Computed values

## Si(NC<sub>4</sub>H<sub>8</sub>)(g) + e⁻ → Si(g) + NC<sub>4</sub>H<sub>8</sub>⁻(g), ligand: pyrrolidino
r²SCAN-D4//ωB97X-D3(BJ) results
remark: not checked against measurements
thermochemical onset at 0 K: 3.28 eV

## alpha-aluminium oxide, Cr<sub>Al</sub> center, charge 0, spin 3/2, about C3 symmetry, nucleus: Al with 6 O at 1.85 to 1.98 Å, 3.53 Å from the atom with the most spin, mean of 3 alike
HSE06 results
remark: the isotropic part lacks core polarization
principal ²⁷Al hyperfine coupling of smallest magnitude: 1.65 MHz
intermediate-magnitude principal value of the ²⁷Al hyperfine tensor: 1.69 MHz
largest-magnitude principal value of the ²⁷Al hyperfine tensor: 3.43 MHz

## gas-phase dissociation 1,3-C4F6 → C2F3 + C2F3, parent molecule: hexafluoro-1,3-butadiene
PBE0-D3(BJ)//ωB97X-D3(BJ) results
remark: not checked against measurements
BDE(0 K): 5.33 eV

## a-HfO<sub>2</sub> slab with 6.7 surface OH per nm², reaction CH3O3S* + H2O → MeSO3H + OH* at a full inhibitor layer of methanesulfonic acid (bound by MeSO3H + OH* → CH3SO3* + H2O; 4.2 per nm²), 1.19 nm² surface unit cell
r²SCAN+rVV10 results
remark: one patch of a glass that a learned potential made
q<sub>B</sub>(reacting H, TS) from Bader charge analysis: 0.65 e

## the gas-phase reaction WCl4 + H2 → WHCl3 + HCl
r²SCAN-D4//PBE0-D3(BJ) results
remark: not checked against measurements; oxidative addition wasn't searched
apparent enthalpy barrier of the single step at 298 K, relative to infinitely separated reactants: 111.6 kJ/mol

## wurtzite Al<sub>0.67</sub>Sc<sub>0.33</sub>N doped with O (6.25% of anion sites), charge-compensated by cation vacancies (2.08% of cation sites), stress-free, Al<sub>31</sub>Sc<sub>16</sub>N<sub>45</sub>O<sub>3</sub> SQS supercell, one configuration
r²SCAN+rVV10 results
mean Z* of O normal to the c axis: -2.12 e
mean c-axis Born effective charge of O: -2.81 e

## neutral As atom interacting with a neutral Ir atom in vacuum, lowest-energy electronic solution found, classical scattering integral over the repulsive part of the pair potential, energy as E<sub>CM</sub>
scalar-relativistic r²SCAN results
remark: not checked against measurements
momentum-transfer cross section at 100 eV: 4.65 Å²
momentum-transfer cross section at 300 eV: 3.08 Å²
momentum-transfer cross section at 1000 eV: 1.75 Å²
momentum-transfer cross section at 3000 eV: 0.975 Å²

## gold dialuminide (Fm-3m, No. 225), F bound to the Al vacancy, F coordination: 1 Al, vacancy E<sub>f</sub> included, F ref.: HF with H<sub>2</sub> evolved, Al ref.: pure element
RPBE on rescaled r²SCAN geometries results
remark: not checked against measurements; it has a very soft mode at the vacancy, so its vibrations are rough
zero-point-corrected dissolution energy (zero-point term from r²SCAN): 1.82 eV

## bare Ru(0001), C atom (bonded to 3 H and S) of intact adsorbed MeSO3H, coverage 0.99 per nm²
PBEsol ΔSCF on r²SCAN+rVV10 geometries results
remark: its lab check passed, but had no case like this; at best metastable, as a reacted form is lower; the hole is probably overscreened in this small cell; a charge-transfer final state, so the main line may lie higher
binding energy E<sub>b</sub> of the carbon 1s level with respect to the Fermi energy after calibration to one experimental line: 286.78 eV

## amorphous InGaZnO4 of low density (5.24 g/cm³), Ga atom (bonded to 4 O at 1.83 to 1.89 Å) (the lower in coupling of 2 such), defect-free, quenched sample 4
r²SCAN results
remark: such values missed their lab check; a learned potential made the glass
⁷¹Ga quadrupole coupling C_Q (eQV_zz/h): -8.3 MHz
asymmetry parameter η of the electric field gradient tensor: 0.47

## Cl–Si(100)(2×1) with one Si–Cl bond per dimer atom, surface Si atom (bonded to Cl and Si, and to 2 F of the adsorbate; 0.1 Å above the adsorbate-free surface's top heavy atom) beside reacted ClF3 (split into Cl (on Si) and 3 × F (on Si)), areal coverage of 0.85 per square nanometer
r²SCAN on r²SCAN+rVV10 geometries results
remark: other products may be lower
ground-state partial charge on Si from Bader analysis: 2.30 e
net Bader charge of the core-ionized silicon atom, core-hole charge included: 1.98 e

## cobalt monosilicide (P2<sub>1</sub>3, No. 198), chlorine displaced off-center from the cobalt lattice site
RPBE + defect scattering theory results
remark: not checked against measurements; only the initial slope, as a whole at.% may add far less; may not be converged with the cell's size
specific residual resistivity (dilute limit): 1940 μΩ cm per at.%